Simulation summary

1. am-InGaZnO4 with a surface OH concentration of 6.9 per nm², surface Zn atom (bonded to 3 O, and to O of the adsorbate; 1.1 Å below the adsorbate-free surface's top heavy atom) beside the adsorbed product of the step O-ZnEt* + H2O → O-Zn(OH)* + C2H6 (earlier: ZnEt2 binds at O-H and loses Et as C2H6), areal coverage of 0.86 per square nanometer: PBEsol ΔSCF on r2SCAN+rVV10 geometries (remark: its lab check passed, but had no case like this; one small patch, and a learned potential made the glass; the surface is metastable, as it has a lower form; its calibration, in a metal, may not carry over; the product may have lower forms) E_B(Zn 2p3/2) (adsorbate-free surface E_vac = 0, calibrated to one experimental line) 1026.11 eV
2. monoclinic ZrO2, Sn_Zr, charge -2, atom: O with 3 Zr at 2.11 to 2.19 Å and 1 Sn at 2.60 Å, 2.6 Å from the defect: DFT-r2SCAN ground-state Bader charge of O -1.34 e, shift in the QTAIM atomic charge of O from its value in the defect-free crystal 0.02 e
3. tetragonal P42/nmc Hf0.5Zr0.5O2 with Er substituting 6.25% of the cation sites and charge-compensating vacancies on 1.56% of the O sites, ε_xx = ε_yy = -2% referred to the polar phase's (001) plane, this phase's own lowest-energy orientation, one SQS realization, Hf15Zr15Er2O63: DFT-r2SCAN (remark: not checked against measurements) short lattice constant of the pseudocubic cell 4.964 angstrom, intermediate edge length of the pseudocubic cell 5.139 angstrom, largest of the three pseudocubic cell lengths 5.171 angstrom
4. W(110)/a-SiO2/W(110) MIM structure with 1.8 added oxygen atoms per nm², model's 2 W atoms bonded to ten W in the electrode in a stack: PBEsol on r2SCAN geometries (remark: atoms' shifts narrowly missed their lab check; one small model of the interface; the stack has a lower, rebuilt form) mean initial-state W 4f BE shift vs. the mean BE inside the electrode -0.18 eV, lower end of the range of initial-state W 4f XPS shifts relative to the mean line within the electrode -0.25 eV, max. initial-state W 4f BE shift vs. the mean BE inside the electrode -0.12 eV
5. cluster of 5 Cu atoms on Mo(110) precovered with 0.5 ML of O at threefold sites in a (2×1) pattern, unreacted with the surface: DFT-PBEsol (remark: the same calculation in r2SCAN+rVV10 missed its lab check; a larger cell may hold a lower, longer shape) energy of the heaped or upright form less the flat-lying form 0.32 eV
6. tetragonal (P42/nmc) ZrO2 with In on 3.12% of the cation sites and Nb on 3.12% of the cation sites, stress-free, one quasi-random Zr30InNbO64 cell: DFT-PBEsol (remark: not checked against measurements) calculated electronic band gap (counting any defect levels) 3.43 eV
7. SiH3F* → SiH2F* + H* on W(110): r2SCAN+rVV10//rev-vdW-DF2 (remark: the same calculation in rev-vdW-DF2 missed its lab check; it probably has a faster way to split) E_a from the adsorbed reactant 0.04 eV, transition-state energy referenced to the vapour-phase reactant -3.19 eV
8. alpha-quartz SiO2 (P3221), P on O's site, net spin 2 μB at charge +1 and 1 μB at charge 0: HISS (remark: the spin is unsure; such values missed their lab check) structural relaxation energy of the q = +1 state from the atomic positions of the q = 0 state 1.28 eV, Huang–Rhys factor in charge state +1, starting from the geometry of charge state 0 34, ħω_eff, charge state q = +1, along the +1/0 configuration coordinate 31 meV, structural relaxation energy of the q = 0 state from the atomic positions of the q = +1 state 1.36 eV, Huang–Rhys factor in charge state 0, starting from the geometry of charge state +1 35, ħω_eff, charge state q = 0, along the +1/0 configuration coordinate 32 meV
9. wurtzite AlN alloyed with B and La at 12.5% and 12.5% of the cation sites, respectively, relaxed lattice parameters and positions (zero stress), one Al36B6La6N48 SQS, no configurational averaging: DFT-HSE06 (remark: this method missed its lab check) calculated electronic band gap (counting any defect levels) 3.54 eV
10. gas-phase dissociative electron attachment e⁻ + InMe2(OtBu) → InMe(OtBu) + CH3⁻: ωB97M-V//ωB97X-D3(BJ) (remark: not checked against measurements) thermodynamic threshold energy at 0 K 2.62 eV
11. second transition state in the aqueous oxidation of the Si-Ge bond of SiH2(GeH3)-GeH3 (a cluster model of SiGe) by HO2⁻, 3 further explicit waters, etchant at 1 mol/L, multistep oxidation; at this point: Ge-O forms, Si-Ge breaks and O-O breaks: B3LYP-D4/C-PCM Si–Ge_LG distance (LG: leaving group) 2.625 angstrom, magnitude of the imaginary wavenumber 459 1/cm
12. NiH⁻ + O dissociation channel of electron attachment to an isolated Ni(O)H molecule: r2SCAN-D4//ωB97X-D3(BJ) (remark: not checked against measurements; a ground state's spin is unsure) thermodynamic threshold energy at 0 K 2.93 eV